According to r2SCAN on HSE06 geometries, a missing Ga atom in zinc-blende gallium monoarsenide (F-43m, #216) (charge 0, spin 3/2, about C3v symmetry, nucleus: As with 4 Ga at 2.45 to 2.47 Å, 7.96 Å from the atom with the most spin, mean of 3 alike) has an arsenic-75 quadrupolar coupling constant C_Q of 9.54 MHz and a ∫(ρ↑ − ρ↓) dV over the atom's Voronoi cell of 0.039 electrons.